Calculated properties

When Pd on the Si site in 4H-SiC (4H polytype, charge -2, spin 1, on the hexagonal site of Si, about C3v symmetry, nucleus: Si with 4 C at 1.83 to 1.90 Å, 3.07 Å from the atom with the most spin, mean of 6 alike) is calculated with r²SCAN on HSE06 geometries (remark: the ground state is unsure), the Voronoi atomic spin population ρ is 0.023 electrons.